Within DFT-LDA, perovskite-type CdGeO3(001) surface (10.5 Å film) is found to have a conduction band minimum below the vacuum level of 5.88 eV.
Within HSE12s, Sc2Zr2Fe2Si3Ge (Cm) is found to have a mean atomic volume of 16.1 Å³/atom.
Within HSE, Sr2MgPt2Sn3(010) surface (Cm) (11.1 Å film) is found to have an electron work function of 3.75 eV.
Hf2Ni3 (Cmce) was studied in r²SCAN, where its calculated energy gap equals 0.00 eV.
AgGaOS(110) surface (P21/c) (9.2 Å film) was studied in revTPSS, where its VBM depth below vacuum equals 5.79 eV.
Within HSE, a neutral Pd-on-Sn antisite (site 3 of 3) in Sr2Pd3InSn4 (P-4m2) (30-atom cell) is found to have an electronic DOS in a window of about ±0.4 eV centered on the Fermi energy of 0.380 states/eV per atom.
Within r²SCAN, Sr4Cu3AgZn2 (Cm) is found to have a vL (polycrystal) of 3.395 km s⁻¹, a polycrystalline transverse sound velocity of 1.781 km s⁻¹ and a ΘD (elastic) of 202.3 K.
Within GGA-PBEsol, FeCo2Pt3Ni2(110) surface (P4mm) (5.7 Å film) is found to have an electron work function of 5.26 eV.
ordered In0.6Ga0.4P0.4As0.6 (Cm) was studied in HSE, where its mean atomic volume equals 25.0 Å³/atom.
A neutral W monovacancy (site 2 of 2) in TaW2MoSe8 (Cm) (24-atom cell) was studied in N12, where its electronic DOS in a window of about ±0.4 eV centered on the Fermi energy equals 0.272 states/eV per atom.
Within r²SCAN, Mg2MnPd3 (P-3m1) (remark: not the ground state) is found to have an electronic DOS in a window of about ±0.4 eV centered on the Fermi energy of 0.394 states/eV per atom, a spin polarization around the Fermi energy of -15.72 % and a max. atomic spin moment ms of 4.278 μ_B.
Cd5ZnS3Se3 (P3m1) was studied in PBE0, where its calculated widest gap in the density of states around EF equals 2.374 eV and its calculated HOMO-LUMO energy gap ΔEHL equals 2.374 eV.
A neutral Zn monovacancy in Ir2Zn2B (P4/mbm) (40-atom cell) was studied in SOGGA, where its electronic DOS in a window of about ±0.4 eV centered on the Fermi energy equals 0.341 states/eV per atom.
Li replacing Au in La6Ir2CoAu (R3) (1 in 4) was studied in r²SCAN, where its energy of substitution equals 1.82 eV.
Within r2SCAN+rVV10, Mg replacing Mn in CsMnTe2 (P-1) (1 in 8) (remark: doubtful: it includes the strain energy of another functional's geometry) is found to have an energy of substitution of -0.22 eV.
Within DFT-LDA, FeCo4 (P-6m2) (remark: doubtful: it includes the strain energy of another functional's geometry) is found to have an E_form of 0.02 eV per atom.